Computed values

| Compound | Symmetry | Method | AlN–BN mixing energy (P63mc endmembers as reference) [meV/atom] |
|---|---|---|---|
| orthorhombic AlBN2 | Pmc21 | PBE | 246.2 |
| AlB3N4 | P63mc | PBE | 217.9 |